r²SCAN run on Pb2 Se4 Sn1 Zn1 [P2/m, No. 10] finished: mean distance d_avg of the 6 nearest atoms from the Zn site = 2.799 Å
GGA-PBEsol run on Se7 Y4 Zn1 [Cm, No. 8] finished: mean distance d_avg of the 6 nearest atoms from the Zn site = 2.664 Å